First-principles data

When zinc molybdenum oxide [C2/m] is calculated with DFT (r2SCAN), the formation energy is -2.0 eV/atom. In the lab, ZnMoO4 (P-1) shows a formation enthalpy of -1139.7 kJ/mol.
When AlMg$_{2}$B$_{4}$O [R-3m] is calculated with DFT (r2SCAN), the formation energy is -0.8 eV/atom.
When InY$_{3}$Te$_{2}$ [Immm] is calculated with r²SCAN+rVV10, the formation energy is -1.3 eV/atom.
We ran optB86b-vdW on Bi$_{2}$Li [I4/mmm] and found that its formation energy is -0.2 eV/atom.
When vanadyl arsenate [Cc] is calculated with r²SCAN+U, the formation energy is -1.8 eV/atom.
We ran r²SCAN+rVV10 on Mg2Zn5Al2(Br2Cl)2(OH)14F4 [P-1] and found that its formation energy is -1.7 eV/atom.
When Cu2In3Al [P4/mmm] is calculated with DFT (r2SCAN), the formation energy is 0.0 eV/atom.
When W$_{3}$TaB$_{4}$ [Imm2] is calculated with DFT (r2SCAN), the formation energy is -0.5 eV/atom.
When Se8S [C2] is calculated with r²SCAN+rVV10, the formation energy is 0.0 eV/atom.
We ran r²SCAN+rVV10 on Ag$_{2}$GeTe$_{2}$Se [Cmc2$_{1}$] and found that its formation energy is -0.1 eV/atom.
We ran DFT (r2SCAN) on CuBS$_{2}$ [Pca2$_{1}$] and found that its formation energy is -0.4 eV/atom.
When BiYO$_{3}$ [R-3] is calculated with hybrid DFT (HSE06), the formation energy is -2.3 eV/atom.